First-principles data

LDA run on (110)-oriented tetragonal NbW surface [P4/nmm], slab thickness = 11.2 Å (remark: doubtful: it includes the strain energy of another functional's geometry) finished: surface energy γ = 3.79 J/m^2
MACE-MPA-0 (machine-learned potential) run on NiZrGeAs [P4/nmm], (100) surface, 5.6 Å film finished: surface energy γ = 1.43 J/m^2
HSE run on (110)-oriented tetragonal Ti4Nb4Ir surface [I4/mmm], slab thickness = 13.6 Å (remark: doubtful: it includes the strain energy of another functional's geometry) finished: surface energy γ = 2.27 J/m^2
r2SCAN+rVV10 run on (10-10)-oriented hexagonal Y3NiAl3Ge2 surface [P-62m], slab thickness = 6.0 Å finished: surface energy γ = 1.40 J/m^2
HSE12s run on BaSF [C2/m], (100) surface, 8.8 Å film (remark: doubtful: it includes the strain energy of another functional's geometry) finished: surface energy γ = 0.64 J/m^2
GGA-PBEsol run on (100)-oriented monoclinic Zr3Cr2N5 surface [C2/m], slab thickness = 8.8 Å finished: surface energy γ = 2.25 J/m^2
LDA run on (010)-oriented monoclinic KAsF6 surface [C2/m], slab thickness = 7.7 Å (remark: doubtful: it includes the strain energy of another functional's geometry) finished: surface energy γ = 0.14 J/m^2
r²SCAN run on Ba6IrO2 [C2/m], (010) surface, 4.4 Å film finished: surface energy γ = 0.34 J/m^2
SevenNet-l3i5 (machine-learned potential) run on Fe5Co3PdNi [P4mm], (110) surface, 7.6 Å film finished: surface energy γ = 2.67 J/m^2
HSE run on (110)-oriented tetragonal NiTaO4 surface [I41md], slab thickness = 7.0 Å finished: surface energy γ = 0.89 J/m^2
r2SCAN+D3(BJ)-ATM run on (010)-oriented monoclinic SrCa5O6 surface [C2/m], slab thickness = 15.4 Å (remark: doubtful: it includes the strain energy of another functional's geometry) finished: surface energy γ = 1.91 J/m^2
mBEEF run on (100)-oriented monoclinic BaO4 surface [C2/c], slab thickness = 4.9 Å (remark: doubtful: it includes the strain energy of another functional's geometry) finished: surface energy γ = 0.29 J/m^2
optB88-vdW run on (10-10)-oriented trigonal BaMgAu2Zn2 surface [P-3m1], slab thickness = 7.8 Å (remark: doubtful: it includes the strain energy of another functional's geometry) finished: surface energy γ = 1.17 J/m^2
HSE run on (001)-oriented orthorhombic CaZnSn surface [Pnma], slab thickness = 11.9 Å (remark: doubtful: it includes the strain energy of another functional's geometry) finished: surface energy γ = 0.84 J/m^2
HSE run on RhNi4Cu4 [I4/mmm], (100) surface, 7.6 Å film (remark: doubtful: it includes the strain energy of another functional's geometry) finished: surface energy γ = 1.06 J/m^2
GAM run on BaCdBiF [P4/nmm], (100) surface, 9.3 Å film (remark: doubtful: it includes the strain energy of another functional's geometry) finished: surface energy γ = 0.33 J/m^2
r2SCAN+SOC run on Cs2KInCl6 [Fm-3m], (110) surface, 11.5 Å film (remark: doubtful: it includes the strain energy of another functional's geometry) finished: surface energy γ = 0.20 J/m^2
r²SCAN run on (100)-oriented triclinic CrAu8Ag2 surface [P-1], slab thickness = 9.8 Å (remark: not the ground state) finished: surface energy γ = 1.08 J/m^2
optB88-vdW run on Na2InGaSe4 [I-4], (100) surface, 10.1 Å film (remark: doubtful: it includes the strain energy of another functional's geometry) finished: surface energy γ = 0.52 J/m^2
LAK run on (100)-oriented monoclinic Rb2CaSn2Se4 surface [C2/m], slab thickness = 7.7 Å (remark: doubtful: it includes the strain energy of another functional's geometry) finished: surface energy γ = 0.14 J/m^2
r2SCAN+SOC run on (10-10)-oriented hexagonal ScAuIn surface [P-62m], slab thickness = 17.6 Å (remark: doubtful: it includes the strain energy of another functional's geometry) finished: surface energy γ = 1.43 J/m^2
GGA-PBEsol run on WMoAl2N4 [P3m1], (11-20) surface, 7.5 Å film finished: surface energy γ = 1.80 J/m^2
MACE-MPA-0 (machine-learned potential) run on FePtCu [Imm2], (010) surface, 9.1 Å film finished: surface energy γ = 1.78 J/m^2
r2SCAN+rVV10+SOC run on PbSnS2 [P-3m1], (10-10) surface, 8.3 Å film (remark: doubtful: it includes the strain energy of another functional's geometry) finished: surface energy γ = 0.44 J/m^2
r²SCAN run on (11-20)-oriented rhombohedral LiMgH3 surface [R-3], slab thickness = 7.4 Å finished: surface energy γ = 0.63 J/m^2
HSE run on (10-10)-oriented rhombohedral Zr6RuIn surface [R-3], slab thickness = 11.7 Å (remark: doubtful: it includes the strain energy of another functional's geometry) finished: surface energy γ = 1.89 J/m^2
EAM (force field) run on Zr4NiCu [I422], (100) surface, 9.8 Å film finished: surface energy γ = 2.14 J/m^2
HSE run on (100)-oriented tetragonal LaPdGeP surface [P4/nmm], slab thickness = 10.4 Å (remark: doubtful: it includes the strain energy of another functional's geometry) finished: surface energy γ = 1.19 J/m^2
SevenNet-0 (machine-learned potential) run on (110)-oriented tetragonal MgCd4O5 surface [I4/mmm], slab thickness = 9.3 Å finished: surface energy γ = 0.46 J/m^2
HSE run on (100)-oriented monoclinic ZnIn5Ga4 surface [C2/m], slab thickness = 8.4 Å (remark: doubtful: it includes the strain energy of another functional's geometry) finished: surface energy γ = 0.43 J/m^2
r2SCAN+SOC run on (100)-oriented monoclinic Nb6Mo surface [C2/m], slab thickness = 5.1 Å finished: surface energy γ = 2.53 J/m^2
PET-MAD-S 1.6 (machine-learned potential) run on (001)-oriented monoclinic RbAuBr4 surface [P21/c], slab thickness = 4.4 Å finished: surface energy γ = 0.11 J/m^2